DFT results

At the DFT-PBEsol level, a neutral Si vacancy (V_Si) (next to 6 Hf and 2 Si) in C49 hafnium disilicide (simulation box of 30 atoms) shows a density of states N(E) averaged over approximately E_F ± 0.4 eV of 0.239 states/eV per atom.